Calculated properties

Compound  Space group  Case  Functional  Remark  Result
monoclinic MoB (molybdenum monoboride)  #15  Ru substitutional on Mo, substituted fraction x = 1/14  PET-OMat-S (machine-learned potential)  -  substitutional energy 0.86 eV
YZn2Al2  I4/mmm  neutral Al vacancy, 25-atom cell  HSE06  -  N(E) within ~0.4 eV of E_F 0.296 states/eV per atom
BaIr2B2  I4/mmm  (101) surface, 3.7 Å film  r2SCAN  -  mean nearest-neighbour distance 2.277 angstrom; vertical distance between the film's topmost and bottommost nuclei 2.337 angstrom; minimum nearest-neighbour distance 2.031 angstrom
cubic Pt7Ge  #225  -  rev-vdW-DF2  -  N(E) within ~0.4 eV of E_F 0.988 states/eV per atom
CaCo2Si2  -  (100) film, about 10 Å thick  r2SCAN  -  E_vac − E_F 4.12 eV
hexagonal KLiS  #194  (11-20)-oriented surface, 6.2 Å thick layer  BEEF-vdW  -  IP 4.41 eV
monoclinic WAl5  #15  Ta substitutional on W, substituted fraction x = 1/6  r²SCAN+SOC  -  N(E) within ~0.4 eV of E_F 0.227 states/eV per atom
orthorhombic ordered W0.5Mo0.5  #38  (010)-oriented surface, 6.7 Å thick layer  AM05  doubtful  N(E) within ~0.2 eV of E_F 1.022 states/eV per atom
VCr  Imma  (110) surface, 3.5 Å film  LDA  doubtful: it includes the strain energy of another functional's geometry  surface energy σ 3.63 J/m²
rhombohedral La2CoSi  #160  neutral Si vacancy, supercell size: 28 atoms  v2-sregTM  -  N(E) within ~0.4 eV of E_F 1.171 states/eV per atom
Ta3Nb3W2C4  P3m1  B substituting for C (next to 3 Nb and 3 W), 1 in 16  BEEF-vdW  -  N(E) within ~0.4 eV of E_F 0.393 states/eV per atom
InSiS3  C2/m  -  HSE06+D3  doubtful: it relaxed to a cell whose proportions differ from the given one's by over 8%  volume 22.9 Å³ per atom